- unpassivated, adsorbate-free Ge(001) surface, 2×1, reaction Si3H8(g) → SiH(SiH3)2* + H* (dissociative adsorption; SiH(SiH3)2 goes to the Sn atom and H to the Ge atom) at the two atoms of one dimer (bare Ge and bare Sn), 2.56 nm² surface cell: r2SCAN+rVV10 ZPE(adsorbed state before reaction) − ZPE(separated reactants) 0.00 eV
- α-cristobalite SiO2(101) with 4.9 single silanols per nm², reaction O-H* + Co(acac)3 → O-Co(acac)2* + Hacac (first ligand exchange), 1.63 nm² cell: r2SCAN+rVV10 ZPE(adsorbed state before reaction) − ZPE(separated reactants) -0.01 eV, ZPE contribution to the overall reaction energy, with reactants and products both at infinite separation -0.03 eV
- α-AlF₃(011̄2), six-coordinated site, ligand transfer F* + AlCl(CH3)2 → Cl* + AlF(CH3)2, which hands Cl to a top Al atom (originally bonded to 6 F; already with 1 Cl in place of as many F), 1.92 nm² surface cell: r2SCAN+rVV10 ZPE correction to E_ads before reaction 0.08 eV
- (011̄2) InF₃, ligand transfer F* + AlCl(CH3)2 → Cl* + AlF(CH3)2, which hands Cl to a top In atom (originally bonded to 6 F; already with 2 Cl in place of as many F), 1.17 nm² surface cell: r2SCAN+rVV10 ZPE correction to E_ads before reaction 0.08 eV
- bare (101̄0) surface of AlN, etch step *AlCl + Cl2(g) → *AlCl-Cl + Cl (on 1 Al), where Cl is shared with Al (Cl2 splitting its Cl-Cl bond; once the site has reacted with 1 Cl2), 0.93 nm² surface cell: r2SCAN+rVV10 ΔE_ZPE of adsorption into the pre-reaction state 0.03 eV
- GaF3(01-12) with one added GaF3 unit, ligand transfer F* + HCl → Cl* + HF, which hands Cl to the added Ga atom (originally bonded to 6 F), 2.01 nm² cell: r2SCAN+rVV10 ZPE correction to E_ads before reaction 0.05 eV
- hydroxyl-covered β-Ga₂O₃(010) surface bearing 5.8 terminal and 5.8 bridging OH groups nm⁻², reaction O-H* + AlCl3 → O-AlCl2* + HCl (first ligand exchange), 1.37 nm² surface cell: r2SCAN+rVV10 ZPE(adsorbed state before reaction) − ZPE(separated reactants) 0.04 eV, ZPE contribution to the overall reaction energy, with reactants and products both at infinite separation -0.12 eV
- β-Si3N4(0001) with 6.0 NH2 and 6.0 NH per nm², reaction N-H* + FeCp2 → N-Fe(C5H5)* + CpH (first ligand exchange), 1.50 nm² cell: r2SCAN+rVV10 ZPE(adsorbed state before reaction) − ZPE(separated reactants) 0.02 eV, ZPE contribution to the overall reaction energy, with reactants and products both at infinite separation -0.12 eV
- (0001) LaF₃, ligand transfer F* + SiI4 → I* + SiFI3, which hands I to a top La atom (originally bonded to 9 F), 1.33 nm² surface cell: r2SCAN+rVV10 ZPE correction to E_ads before reaction 0.01 eV